DFT results

According to r2SCAN, HfN (P63/mmc) (substrate: GaN(0001)) has a strain ε at the optimal simple lattice match with GaN(0001) of 0.4 %, a misfit strain for the best symmetry-preserving match to GaN(0001) of 0.4 %, a misfit strain ε on the GaN(0001) substrate (optimal simple match with symmetry preserved) of 0.4 % and an area of the smallest interface cell matching the GaN(0001) substrate to within 2% of 9.00 Å².